Computed values

Compound  Case  Theory  Remark  Result
amorphous In-Ga-Zn-O (In:Ga:Zn = 2:3:1)  O atom (bonded to 3 Ga; 3.96 Å from the defect) at interstitial H (charge +1; as a hydroxyl; nearest metals Ga at 2.3 Å, Zn at 2.5 Å, In at 2.6 Å, Ga at 3.0 Å and In at 3.2 Å)  DFT-r2SCAN  such values missed their lab check; a learned potential made the glass  NQCC C_Q for ¹⁷O 5.23 MHz; EFG tensor asymmetry 0.12
non-crystalline Ga-Zn oxide of metal composition Ga:Zn = 1:2  O atom (bonded to 1 Ga and 3 Zn; 3.14 Å from the defect) at an O vacancy holding one H (charge +1; as H on metal; the missing O was bonded to 1 Ga and 3 Zn; nearest metals Ga at 1.9 Å, Zn at 2.0 Å, Zn at 2.5 Å, Zn at 2.6 Å and Zn at 3.5 Å)  LAK on r²SCAN geometries  such values missed their lab check; a learned potential made the glass  NQCC C_Q for ¹⁷O -3.30 MHz
amorphous In-Ga-Zn-O (In:Ga:Zn = 3:1:2)  O atom (bonded to 4 In and 1 Zn; to 3 In and 1 Zn without the defect; 3.08 Å from the defect) at an O vacancy (charge 0; the missing O was bonded to 4 In; nearest metals In at 2.0 Å, In at 2.1 Å, In at 2.2 Å, In at 2.6 Å and Ga at 3.5 Å)  DFT-r2SCAN  such values missed their lab check; a learned potential made the glass; includes a lasting rearrangement of the glass  NQCC C_Q for ¹⁷O 2.97 MHz; EFG tensor asymmetry 0.34
amorphous In-Ga oxide (In:Ga = 2:1)  O atom (of a hydroxyl; neighbours In at 2.13 Å (which has 6 O), In at 2.29 Å (6 O), In at 2.31 Å (5 O); H at 0.989 Å; 0.99 Å from the defect) at interstitial H (charge +1; as a hydroxyl; nearest metals In at 2.3 Å, In at 2.6 Å, In at 2.7 Å, In at 2.7 Å and Ga at 3.0 Å)  HSE06 on r²SCAN geometries  such values missed their lab check; a learned potential made the glass; the sign means little, as η is near 1  NQCC C_Q for ¹⁷O 4.14 MHz; EFG tensor asymmetry 0.99